Q: What does r²SCAN give for GaPbNaF6 (space group P312)?
A: The electron eff. mass (ab plane) is 0.73 m₀ and the electron mass parallel to the c-axis is 0.63 m₀.

Task: estimate the r²SCAN result for VMg3N3 (space group Cmcm).
Answer: electron mass parallel to the c-axis 0.094 m₀, electron effective mass along the a axis 1.0 m₀ and electron effective mass along b 2.2 m₀

Q: What does r2SCAN+rVV10 give for Ba3OSeS (space group P21/m)?
A: The electron effective mass in a direction tilted 11 degrees from the perpendicular to the ab plane is 0.41 m₀, the electron effective mass me* at 11° from a is 1.1 m₀ and the electron effective mass along b is 1.1 m₀.

Q: What does r2SCAN+rVV10 give for Ag2TlLiBr6 (space group R3)?
A: The electron eff. mass (ab plane) is 0.42 m₀ and the electron mass parallel to the c-axis is 0.46 m₀.